Q: What does hybrid DFT (HSE06) give for Pb$_4$GaTaO$_8$ (Cmmm, no. 65)?
A: The m$_e$* is 0.36 m₀.

Q: What does LAK give for Sr$_3$MgFe$_2$O$_9$ (P$\bar{3}$m1, no. 164) (ε$_{biax}$ = -4.5% in the (0001) plane, all other strains zero)?
A: The m$_e$* is 0.64 m₀.